DFT results

PBE run on WSe3 (tungsten triselenide) (P2_1/c, #14) finished: average first-shell bond length around the Se site = 2.424 Å
PBEsol run on tetragonal SiS2 (I-42d) finished: lowest Γ-point phonon frequency excluding acoustic modes (imaginary reported as negative) = 115.6 cm⁻¹, average ε_∞ = 5.490, n_avg (long-wavelength limit, mean over directions) = 2.343, double refraction (n_e − n_o) = 0.028
PBEsol run on SnMoS3Se (P3m1) (remark: doubtful: it includes the strain energy of another functional's geometry) finished: formation enthalpy = -0.44 eV atom⁻¹
PBE run on pyrophanite (manganese metatitanate) (R-3, #148) finished: maximum atom-resolved spin moment = 4.306 Bohr magnetons [experimental value: ordered moment 4.6 μB (for Mn, neutron diffraction)]
PET-MAD-S 1.6 (machine-learned potential) run on Pb2SnCd2Te5 (R3m, #160) finished: single-crystal elastic constant C44 = 21.21 GPa
PBEsol run on β-Ge3N4 (P63/m), started as P63/m (remark: doubtful: it includes the strain energy of another functional's geometry) finished: formation enthalpy = -0.20 eV atom⁻¹ [experimental value: Ge3N4 (phase not stated): formation enthalpy -15.7 kcal/mol (298 K)]
r²SCAN+rVV10 run on AlBNP (Pmm2) finished: density of states within about 0.2 eV of the Fermi energy = 0.136 states/eV per atom
revPBE run on Mg4TeSeS2 (Cm) finished: lowest Γ-point phonon frequency excluding acoustic modes (imaginary reported as negative) = 50.57 cm⁻¹
MACE-MPA-0+D3(BJ) (machine-learned potential) run on ScInAlN3 (P3m1, #156) finished: V/N = 10.7 Å³/atom
LAK run on Sc3Al2InN6 (P1), P1 order finished: hole conductivity effective mass (directional harmonic mean) = 0.648 m_0
LDA run on GaAlNP (P3m1), -3% biaxial strain in the (10-10) plane, other dimensions held finished: E_strain = 25.44 meV per atom, avg. in-plane stress (+ = tension) = -9.545 GPa
SCAN run on Li2NbOsO6 (R3, #146) (remark: doubtful: it includes the strain energy of another functional's geometry) finished: formation enthalpy = -2.10 eV atom⁻¹
PBEsol run on Mn2CoPdGe2 (P-6m2, #187) finished: formation enthalpy = -0.18 eV atom⁻¹
HSEsol run on Ta3VO10 (Pm, #6) finished: calculated minimum direct band gap = 3.104 eV
PBE run on CdZn2O3 (Imm2), +0.75% biaxial strain in the (100) plane finished: E_strain = 0.789 meV per atom, avg. in-plane stress (+ = tension) = 1.348 GPa
LDA run on NbMo (Cmmm, #65) finished: V/N = 16.1 Å³/atom
PET-OMAD-S (machine-learned potential) run on In2B3N5 (R3m, #160) finished: V/N = 9.4 Å³/atom
PET-OMat-S (machine-learned potential) run on Sc6HgAlC2 (P4/mmm, #123), (001) in-plane biaxial strain of -2.25% finished: V/N = 17.9 Å³/atom
PET-OMat-S (machine-learned potential) run on CdVO2Se (P4/mmm, #123) finished: B_0 = 99 GPa
MACE-MPA-0 (machine-learned potential) run on GeZn6O7 (C2/m, #12) finished: B_0 = 147 GPa
PBEsol run on Rb2TaNbO6 (Fm-3m, #225) finished: effective mass of electrons = 0.38 m_0
PBE0@PBE run on ordered AlP0.75As0.25 (Amm2, #38) finished: calculated band gap = 2.64 eV
vdW-DF-cx run on TiMo3CN3 (P3m1, #156), (0001) in-plane biaxial strain of +0.8% finished: V/N = 10.1 Å³/atom
GW (G0W0@PBE) run on ordered In0.5Al0.5P (P3m1, #156), (0001) in-plane biaxial strain of -0.5% finished: calculated minimum direct band gap = 1.960 eV [experimental value: In0.5Al0.5P (alloy, F-43m): smallest direct gap 2.61 eV (film, 6e+17 carriers per cm³, p-type cladding layer in laser structure, photoreflectance)]